GaAlAs2 (P-4m2) with Mg on 3.12% of the Ga sites (3.4×10²⁰ cm⁻³), ordered alloy, periodic array of neutral dopants, at the undoped r2SCAN lattice, no spin-orbit coupling by r2SCAN (remark: not checked against measurements) => band velocity at E_F normalised to the undoped value after correction for band folding by the dopant array 0.94, band-unfolding weight on the Fermi surface 93 %, projection of the band onto Mg atoms at the Fermi surface 0.5 %, Fermi-surface band character from the original atom on the dopant site, before substitution 0.4 %
amorphous In-Ga oxide (In:Ga = 2:1), O atom (bonded to 1 In and 2 Ga; 2.76 Å from the defect) at an O vacancy holding one H (charge +1; as H on metal; the missing O was bonded to 2 In and 2 Ga; nearest metals Ga at 1.8 Å, In at 2.2 Å, Ga at 2.3 Å, In at 2.4 Å and Ga at 3.4 Å) by r2SCAN (remark: such values missed their lab check; a learned potential made the glass; the structure isn't a minimum in HSE06) => ¹⁷O NMR quadrupolar coupling parameter C_Q 6.25 MHz, electric field gradient asymmetry parameter 0.53
the reaction Ir(acac)3* → Ir(acac)2* + acac* on Ir(111) precovered with 15.5 Zn per nm², 1.61 nm² cell, acac: acetylacetonate by harmonic transition-state theory on RPBE//rev-vdW-DF2 (remark: may be too fast, as any rise to the separated fragments isn't counted) => log10 of the reactive sticking coefficient at 300 °C -39.4
monoclinic zirconia, Ca_Zr-Ta_Zr complex, charge -2, spin 1/2, about C1 symmetry, nucleus: Ta with 7 O at 1.97 to 2.25 Å, part of the defect and with the most spin by HSE06 (remark: transition-metal guests' couplings missed their lab check; much of the isotropic part may be the PAW potential's error; the PAW potential made test molecules' isotropic parts too large; the orbital term is left out, and may be large; the isotropic part lacks core polarization; in a test radical the isotropic part was over 25% off the all-electron value) => isotropic hyperfine coupling constant of ¹⁸¹Ta -432 MHz
palladium [Fm-3m], Ar_i migration, resting configuration: Ar substitutes for Pd and expels it, in Ar gas at 1 bar, ideal dilute solution without compound formation by PBEsol + harmonic transition-state theory on rescaled r2SCAN geometries and vibrations (remark: not checked against measurements; run without spin, though r2SCAN would give the crystal moments; the small cell strains the interstitial, raising its energy; the small cell strains the saddle, raising its energy; a lower path may have been missed; reaching this path from the most stable site may cost more) => log10 permeability in atoms/(m·s) at 100 °C -108.2, log10 permeability in atoms/(m·s) at 400 °C -52.9, log10 permeability in atoms/(m·s) at 800 °C -27.2
bare Al(111), C atom (in C4F4; bonded to F and 2 C; C-F 1.34 Å, C-C 1.35 to 1.48 Å) of reacted hexafluorobutadiene (split into 2 × F (on Al) and C4F4 (on Al)), coverage 0.91 per nm² by r2SCAN ΔSCF on r2SCAN+rVV10 geometries (remark: not checked against measurements; other products may be lower) => core-level C 1s binding-energy shift (relative to C bonded to 2 C and F in gaseous C4F6, after adding the adsorbate-free surface's work function) -4.80 eV, initial-state part of the C 1s shift (relative to C bonded to 2 C and F in gaseous C4F6, after adding the adsorbate-free surface's work function) -1.64 eV, final-state (screening) part of the C 1s shift (relative to C bonded to 2 C and F in gaseous C4F6, after adding the adsorbate-free surface's work function) -3.16 eV
ZB ZnO containing aluminum dopants on 12.5% of cation sites and compensating cation vacancies at a site fraction of 6.25%, stress-free, Zn39Al6O48 SQS supercell, one configuration by r2SCAN+rVV10 => a lattice parameter 4.507 angstrom
indium zinc oxide (amorphous, 1 In per 5 Zn), O atom (bonded to 4 Zn; 3.93 Å from the defect) at interstitial H (charge +1; as a hydroxyl; nearest metals Zn at 2.4 Å, Zn at 2.4 Å, Zn at 2.6 Å, Zn at 2.6 Å and In at 2.7 Å) by r2SCAN (remark: not checked against measurements; a learned potential made the glass; without the cell's charged background, about 0.2 eV higher per unit of positive charge; with the core hole its sign may differ) => O 1s binding energy shift without final-state effects, relative to the O average in the defect-free film -0.04 eV, change in the atom's initial-state O 1s binding energy on introducing the defect 0.02 eV